Calculated properties

crystal & space group & system & theory & remark & result & lab value \\
\hline
manganese gallium nitride (Mn$_3$GaN) & Pm$\bar{3}$m & - & revPBE & - & D(E) averaged from about 0.2 eV below to about 0.2 eV above E$_F$ 0.779 states/eV per atom; spin polarisation in the vicinity of the Fermi level -26.38 %; maximum atom-resolved spin moment 1.213 μB & ordered moment = 2.34 μB (cubic, for Mn, 4.2 K) \\
V2O5 & Cmmm & - & DFT (PBEsol) & - & D(E) averaged from about 0.2 eV below to about 0.2 eV above E$_F$ 0.192 states/eV per atom & - \\
manganese tin nitride MnSnN$_2$ & P3m1 & +0.75% (0001) biaxial strain & rev-vdW-DF2 & - & D(E) averaged from about 0.2 eV below to about 0.2 eV above E$_F$ 0.441 states/eV per atom; spin polarisation in the vicinity of the Fermi level -8.56 %; maximum atom-resolved spin moment 2.295 μB; strain energy per atom 1.163 meV atom⁻¹; direction-averaged in-plane stress σ$_{ip}$ (positive for tension) 1.877 GPa & - \\
indium silver germanide In$_2$Ag$_3$Ge$_2$ & C2/m & - & r2SCAN meta-GGA & - & D(E) averaged from about 0.2 eV below to about 0.2 eV above E$_F$ 0.368 states/eV per atom & - \\
WAl$_4$ intermetallic & I4/m & - & DFT (PBEsol) & - & D(E) averaged from about 0.2 eV below to about 0.2 eV above E$_F$ 0.519 states/eV per atom & - \\
hexagonal antiperovskite Ba$_3$NaN & - & - & DFT (PBEsol) & doubtful & D(E) averaged from about 0.2 eV below to about 0.2 eV above E$_F$ 0.759 states/eV per atom & - \\
cobalt nickel tin silicide CoNiSnSi & P4mm & - & DFT (PBE) & doubtful & D(E) averaged from about 0.2 eV below to about 0.2 eV above E$_F$ 0.634 states/eV per atom & - \\
vanadium monoxide (VO) & Pm$\bar{3}$m & - & DFT (PBEsol) & - & D(E) averaged from about 0.2 eV below to about 0.2 eV above E$_F$ 0.591 states/eV per atom; modulus of rigidity (Hill average) 164.9 GPa; VRH Young's modulus 414.4 GPa; elastic constant C$_{11}$ 623.4 GPa; elastic constant C$_{12}$ 113.8 GPa; elastic constant C$_{44}$ 122.3 GPa & - \\
Cr3AlN & Pm-3m & on the lattice of Cr3GaN & DFT (PBE) & - & D(E) averaged from about 0.2 eV below to about 0.2 eV above E$_F$ 1.104 states/eV per atom; maximum atom-resolved spin moment 0.000 μB & - \\
MoReS4 & P-6m2 & - & rev-vdW-DF2 & - & D(E) averaged from about 0.2 eV below to about 0.2 eV above E$_F$ 0.566 states/eV per atom; spin polarisation in the vicinity of the Fermi level 11.68 %; maximum atom-resolved spin moment 0.327 μB & - \\
Cd3Zn & Pm-3m & - & DFT (PBEsol) & - & D(E) averaged from about 0.2 eV below to about 0.2 eV above E$_F$ 0.342 states/eV per atom & - \\
Cu2FeSnS4 & I-42m & +1.5% uniaxial strain along [110] & DFT (PBE) & - & D(E) averaged from about 0.2 eV below to about 0.2 eV above E$_F$ 0.327 states/eV per atom; spin polarisation in the vicinity of the Fermi level -62.20 %; maximum atom-resolved spin moment 3.052 μB; strain energy per atom 0.994 meV atom⁻¹; uniaxial normal stress (compression negative) 1.159 GPa & - \\
CaScGa$_8$ intermetallic & C2/m & - & DFT (PBE) & doubtful & D(E) averaged from about 0.2 eV below to about 0.2 eV above E$_F$ 0.409 states/eV per atom & - \\
scandium zinc thallium carbide ScZnTlC$_2$ & P$\bar{4}$m2 & constrained to the ScZnInC$_2$ lattice & DFT (PBE) & doubtful & D(E) averaged from about 0.2 eV below to about 0.2 eV above E$_F$ 0.104 states/eV per atom & - \\
Pt$_6$GeSi$_2$ & P31m & - & DFT-LDA & - & D(E) averaged from about 0.2 eV below to about 0.2 eV above E$_F$ 0.184 states/eV per atom & - \\
manganese aluminum (MnAl) & Pm$\bar{3}$m & [110]–[001] shear strain: +3% & DFT (PBEsol) & - & D(E) averaged from about 0.2 eV below to about 0.2 eV above E$_F$ 0.984 states/eV per atom; Fermi-surface average of v$_F$ 2.639 10⁵ m/s; spin polarisation in the vicinity of the Fermi level -81.79 %; maximum atom-resolved spin moment 1.805 μB; strain energy per atom 3.809 meV atom⁻¹; shear stress τ 3.297 GPa & unstrained MnAl (τ, P4/mmm): ordered moment = 1.94 μB (for Mn) \\
Al$_2$WMo intermetallic & C2/m & - & DFT (PBE) & - & D(E) averaged from about 0.2 eV below to about 0.2 eV above E$_F$ 0.525 states/eV per atom; Fermi-surface average of v$_F$ 6.346 10⁵ m/s & - \\
Pt$_2$Co$_2$GeSi$_3$ & Pm & - & r2SCAN meta-GGA & - & D(E) averaged from about 0.2 eV below to about 0.2 eV above E$_F$ 0.199 states/eV per atom & - \\
tungsten rhenium sulfide WReS$_4$ & P$\bar{6}$m2 & pressurized to 1 GPa & rev-vdW-DF2 & - & D(E) averaged from about 0.2 eV below to about 0.2 eV above E$_F$ 0.586 states/eV per atom; spin polarisation in the vicinity of the Fermi level 7.58 %; maximum atom-resolved spin moment 0.207 μB & - \\
MoFeGa2Ge2 & P-4m2 & +1.6% uniaxial strain along [100], other dimensions held & DFT-LDA & - & D(E) averaged from about 0.2 eV below to about 0.2 eV above E$_F$ 0.799 states/eV per atom; spin polarisation in the vicinity of the Fermi level -16.39 %; maximum atom-resolved spin moment 1.483 μB; strain energy per atom 1.820 meV atom⁻¹; uniaxial normal stress (compression negative) 2.491 GPa & - \\
GeSi3C3Sn & P3m1 & - & r2SCAN meta-GGA & - & D(E) averaged from about 0.2 eV below to about 0.2 eV above E$_F$ 0.121 states/eV per atom & - \\
niobium tungsten sulfide NbWS$_4$ & - & atomically thin sheet & GFN1-xTB (tight binding) & - & D(E) averaged from about 0.2 eV below to about 0.2 eV above E$_F$ 0.798 states/eV per atom & - \\
SnCdSTe & Amm2 & - & DFT-LDA & - & D(E) averaged from about 0.2 eV below to about 0.2 eV above E$_F$ 0.186 states/eV per atom; Fermi-surface average of v$_F$ 5.501 10⁵ m/s & - \\
Mn$_2$Cu$_2$AsP & P4mm & - & DFT (PBEsol) & not the ground state & D(E) averaged from about 0.2 eV below to about 0.2 eV above E$_F$ 0.704 states/eV per atom; spin polarisation in the vicinity of the Fermi level -18.82 %; maximum atom-resolved spin moment 2.231 μB & - \\
PdAl & Pm-3m & on the lattice of NiAl & revPBE & - & D(E) averaged from about 0.2 eV below to about 0.2 eV above E$_F$ 0.279 states/eV per atom; Fermi-surface average of v$_F$ 10.96 10⁵ m/s & - \\
yttrium iridium carbide YIrC$_2$ & Amm2 & constrained to the YCoC$_2$ lattice & RPBE & - & D(E) averaged from about 0.2 eV below to about 0.2 eV above E$_F$ 0.316 states/eV per atom; Fermi-surface average of v$_F$ 4.094 10⁵ m/s & - \\
HfCrCN & R3m & - & rev-vdW-DF2 & - & D(E) averaged from about 0.2 eV below to about 0.2 eV above E$_F$ 0.493 states/eV per atom; Fermi-surface average of v$_F$ 3.120 10⁵ m/s; spin polarisation in the vicinity of the Fermi level 53.78 %; maximum atom-resolved spin moment 2.383 μB & - \\
Sr$_2$Ga$_3$Al$_5$ intermetallic & P2 & - & optB88-vdW & - & D(E) averaged from about 0.2 eV below to about 0.2 eV above E$_F$ 0.226 states/eV per atom & - \\
potassium yttrium gallium antimonide KYGa$_2$Sb$_2$ & Pmm2 & pressurized to 1.5 GPa & DFT (PBE) & - & D(E) averaged from about 0.2 eV below to about 0.2 eV above E$_F$ 0.349 states/eV per atom & - \\
C15 NbCo2 & Fd-3m & +2% biaxial strain in the (001) plane & LAK & - & D(E) averaged from about 0.2 eV below to about 0.2 eV above E$_F$ 1.490 states/eV per atom & - \\
magnesium cobalt copper carbide Mg$_2$Co$_3$Cu$_3$C$_2$ & P$\bar{4}$m2 & pressurized to 7.5 GPa & SCAN & - & D(E) averaged from about 0.2 eV below to about 0.2 eV above E$_F$ 0.514 states/eV per atom & - \\
C15 Rh$_2$Lu & - & - & r2SCAN meta-GGA & - & D(E) averaged from about 0.2 eV below to about 0.2 eV above E$_F$ 0.547 states/eV per atom & - \\